DFT results

* TiHfPbCaO6 (space group Pm, No. 6): LAK (remark: doubtful: the cells may differ in a second way, such as a distortion that only some of them made, so their differences needn't come from the stated change) hole conductivity effective mass (directional harmonic mean) 2.009 m_0
* LiAgCO3 (space group Pm): HSE06@PBE calculated energy gap 3.00 eV